Simulation summary

| Formula | Symmetry | Functional | Average volume per atom [Å³ per atom] |
|---|---|---|---|
| Al2Ga5P3Sb4 | #160 | vdW-DF2 | 28.0 |